Calculated properties

Pt3SSe5 [P3m1], (0001)-plane biaxial strain: +3%, cell clamped out of plane
functional: PBE+D3(BJ)
density of electronic states g(E) within roughly 0.2 eV on either side of the Fermi level: 0.231 states/eV per atom
strain energy per atom: 25.12 meV/atom
average in-plane normal stress (+ tensile, − compressive): 6.781 GPa

WMo [Ama2], [010] axis strained uniaxially by +1.2%
functional: TPSS
remark: doubtful
density of electronic states g(E) within roughly 0.2 eV on either side of the Fermi level: 0.430 states/eV per atom

LaAsP2 [C2/m], (010) in-plane biaxial strain of -3%
functional: PBEsol
density of electronic states g(E) within roughly 0.2 eV on either side of the Fermi level: 0.342 states/eV per atom
strain energy per atom: 17.07 meV/atom
average in-plane normal stress (+ tensile, − compressive): -4.525 GPa

MnFePdNi5 [P4/mmm], (001) in-plane biaxial strain of -0.75%
functional: LDA
density of electronic states g(E) within roughly 0.2 eV on either side of the Fermi level: 0.851 states/eV per atom
spin polarization near the Fermi level: -25.07 %
maximum local spin moment: 2.966 μB

3R-CaSi2 [R-3m], -2.4% biaxial strain in the (0001) plane
functional: PBEsol
density of electronic states g(E) within roughly 0.2 eV on either side of the Fermi level: 0.236 states/eV per atom
average vF: 4.120 10⁵ m/s
strain energy per atom: 13.59 meV/atom
average in-plane normal stress (+ tensile, − compressive): -4.375 GPa

ZrTiN2 [R-3m], [11-20] axis strained uniaxially by -3.6%
functional: PBEsol
density of electronic states g(E) within roughly 0.2 eV on either side of the Fermi level: 0.387 states/eV per atom

SrFe2P2 [I4/mmm]
functional: PW91
density of electronic states g(E) within roughly 0.2 eV on either side of the Fermi level: 0.474 states/eV per atom

TaW3Ag [Cm], at 5 GPa
functional: PBEsol
density of electronic states g(E) within roughly 0.2 eV on either side of the Fermi level: 0.619 states/eV per atom

Pb3Si7 [R3m]
functional: r2SCAN
density of electronic states g(E) within roughly 0.2 eV on either side of the Fermi level: 0.061 states/eV per atom

β-Sn-type InSb, (001) in-plane biaxial strain of +1%
functional: LDA
density of electronic states g(E) within roughly 0.2 eV on either side of the Fermi level: 0.427 states/eV per atom
average vF: 11.68 10⁵ m/s

V2SiGe [Pmmm]
functional: r2SCAN
density of electronic states g(E) within roughly 0.2 eV on either side of the Fermi level: 0.675 states/eV per atom

CoNi2Ge6 [I4/mmm]
functional: PBEsol
density of electronic states g(E) within roughly 0.2 eV on either side of the Fermi level: 0.333 states/eV per atom

VWC2 [Pmm2]
functional: optB88-vdW
density of electronic states g(E) within roughly 0.2 eV on either side of the Fermi level: 0.761 states/eV per atom
average vF: 2.927 10⁵ m/s

Ag2Cu2Al [R3m], -0.8% biaxial strain in the (0001) plane
functional: PBE
density of electronic states g(E) within roughly 0.2 eV on either side of the Fermi level: 0.284 states/eV per atom

SiSn [R3m]
functional: LDA
density of electronic states g(E) within roughly 0.2 eV on either side of the Fermi level: 0.133 states/eV per atom

fcc Ca [Fm-3m]
functional: PBEsol
density of electronic states g(E) within roughly 0.2 eV on either side of the Fermi level: 1.288 states/eV per atom
average vF: 3.690 10⁵ m/s
unscreened plasma energy averaged over polarisation directions: 4.125 eV
direction-averaged resistivity scaling figure of merit (ρ0λ): 11.88 10⁻¹⁶ Ω m²